First-principles data

Th7Co4Ge2Si7 in Cmmm
functional: DFT (r2SCAN)
volume: 21.5 Å³ per atom

Ca8Ta16O31 (calcium tantalum oxide) in No. 8
functional: DFT (r2SCAN)
volume: 12.7 Å³ per atom

Na6Pt2O (sodium platinum oxide) in No. 225
functional: DFT (r2SCAN)
volume: 20.4 Å³ per atom

HfTi3PtB7 (hafnium titanium platinum boride) in No. 164
functional: DFT (r2SCAN)
volume: 9.8 Å³ per atom

MgInO(PO4) in Pnnm
functional: r2SCAN+rVV10
volume: 13.1 Å³ per atom

Zr7MoN8 (zirconium molybdenum nitride) in No. 225
functional: DFT (r2SCAN)
volume: 11.8 Å³ per atom

Ti2Be2C3 (titanium beryllium carbide) in No. 166
functional: DFT (r2SCAN)
volume: 8.7 Å³ per atom

AlGe2Se in No. 194
functional: r2SCAN+rVV10
volume: 23.8 Å³ per atom

In2C3N6 in No. 5
functional: DFT (r2SCAN)
volume: 14.0 Å³ per atom

Mo3N4 (molybdenum nitride) in No. 166
functional: DFT (r2SCAN)
volume: 9.7 Å³ per atom

CaHf2ZrN4 (calcium hafnium zirconium nitride) in No. 194
functional: DFT (r2SCAN)
volume: 12.4 Å³ per atom

Co3Ga7 intermetallic in No. 229
functional: DFT (r2SCAN)
volume: 14.7 Å³ per atom